crystal & system & method & remark & log10 of the uptake rate ratio of Ru(0001) to Al$_2$O$_3$ at 150 °C \\
\hline
clean Ru(0001) vs. amorphous Al$_2$O$_3$ with 7.2 OH/nm² & initial uptake of isopropoxodimethylaluminium after the inhibitor aniline (100 Pa; a layer with a one-molecule gap in each cell wherever it stays), precursor partial pressure 10 Pa & transition-state theory on optB88-vdW//r²SCAN+rVV10 (no better than guessing on published processes) & r2SCAN+rVV10 missed its lab check on sticking probabilities; first steps on ideal surfaces, not a film's selectivity; one patch of a glass that a learned potential made; the slab has a lower form; this approach missed its lab check on selectivity; uptake on Ru(0001) may be too high & 0.0 \\